Simulation summary

Calculations on the gas-phase dissociative ionization e⁻ + BCl(OMe) → B(OMe) + Cl⁺ + 2 e⁻ with ωB97M-V//ωB97X-D3(BJ) (remark: not checked against measurements) yield a 0 K thermochemical threshold energy of 16.01 eV.

With B2GP-PLYP-D3(BJ)//ωB97X-D3(BJ), we obtain for the gas-phase dissociative electron attachment e⁻ + ZrMeF3 → ZrMeF2⁻ + F (remark: not checked against measurements) a 0 K thermochemical threshold energy of 6.03 eV.